crystal	symmetry	system	theory	calculated min. direct gap [eV]
InGa5P3As3	Cm	-2.25% biaxial strain in the (001) plane	GW (G₀W₀@PBE)	1.426
scandium indium aluminum nitride (ScIn$_{2}$Al$_{2}$N$_{5}$)	R3m, no. 160	-	optB88-vdW	1.269